- monoclinic Cs3PSeS2 [Cc]: PBEsol+D3 (remark: doubtful: it includes the strain energy of another functional's geometry) formation energy per atom -1.19 eV atom⁻¹
- tetragonal BeMnTe2 [I-42d]: DFT (r2SCAN) formation energy per atom -0.51 eV atom⁻¹